Computed values

DFT (r2SCAN) predicts that Nb₁₂TaMo₃ (space group Amm2, no. 38) has a density of 9.418 g/cm³, a mean distance to the nearest neighbour of 2.815 Å, a lattice constant a of 6.543 Å, a lattice constant b of 6.540 Å, a lattice constant c of 13.05 Å and a mean distance from Mo to its 8 nearest neighbours of 2.820 Å.